magnesium oxide (MgO) (Fm-3m), C_i defect, defect charge +4, concentration 1e20 cm⁻³, carrier-phonon scattering not included by PBEsol (partly with r2SCAN force constants) + T-matrix and Boltzmann transport (remark: the same calculation in r2SCAN missed its lab check on dopants that give free carriers; the defect's scattering is probably a little low) -> lattice thermal conductivity κL at 200 K 44.5 W/mK, lattice thermal conductivity κL at 400 K 25.8 W/mK, lattice thermal conductivity κL at 600 K 18.2 W/mK
silicon-I, Sr_Si defect, q = +1, spin 1/2, with off-center relaxation of Sr, defects at 1×10²⁶ m⁻³, phonon-electron scattering omitted by HSE06 (partly with r2SCAN force constants) + T-matrix and Boltzmann transport (remark: the same calculation in r2SCAN missed its lab check on dopants that give free carriers; leaves out scattering by the defect's spin or reorientation; rough, as its spin state depends on the k-points; rough, as an atom is too loosely held to be harmonic) -> lattice thermal conductivity κL at 200 K 62.2 W/mK, lattice thermal conductivity κL at 400 K 39.2 W/mK, lattice thermal conductivity κL at 600 K 30.2 W/mK
cubic gallium antimonide, Al_i defect, defect charge +1, concentration 1e20 cm⁻³, carrier-phonon scattering not included by PBEsol (partly with r2SCAN force constants) + T-matrix and Boltzmann transport (remark: the same calculation in r2SCAN missed its lab check on dopants that give free carriers; the defect's scattering is probably a little low; from a small supercell, whose images affect the defect strongly; the host's gap nearly or wholly closes in this functional) -> lattice thermal conductivity κL at 200 K 26.2 W/mK, lattice thermal conductivity κL at 400 K 14.0 W/mK, lattice thermal conductivity κL at 600 K 9.26 W/mK
bixbyite In2O3 (Ia-3), B on In's site, C2-symmetric In site, charge +2, B relaxed off the site, no free-carrier scattering, 1e20 defects/cm³ by HSE06 (partly with r2SCAN force constants) + T-matrix and Boltzmann transport (remark: the same calculation in r2SCAN missed its lab check on dopants that give free carriers; the defect's scattering is probably a little low) -> lattice thermal conductivity κL at 200 K 13.9 W/mK, lattice thermal conductivity κL at 400 K 7.36 W/mK, lattice thermal conductivity κL at 600 K 5.31 W/mK